Simulation summary

SrCu2O4 [I41/a] was studied in PET-OMat-S (machine-learned potential) (remark: without LO-TO splitting), where its top optical phonon equals 642 cm-1.